compound, space group, method, bulk modulus K [GPa]
Li2Sn2Te3, "P-3m1, no. 164", DFT (r2SCAN), 36
In4Sb3Se, "I-42m, no. 121", r²SCAN+rVV10, 42